V_O in a-InGaZnO4 (cooling rate 270 K/ps), mean over samples; r2SCAN + transition-state theory (remark: a learned potential made the glass; not checked against measurements); trap-limited defect diffusivity at 100 °C as log10(D in cm²/s), EF at the CBM, trapping in charge state 0: -20.0; trap-limited defect diffusivity at 200 °C as log10(D in cm²/s), EF at the CBM, trapping in charge state 0: -16.1; trap-limited defect diffusivity at 300 °C as log10(D in cm²/s), EF at the CBM, trapping in charge state 0: -13.5; trap-limited defect diffusivity at 400 °C as log10(D in cm²/s), EF at the CBM, trapping in charge state 0: -11.7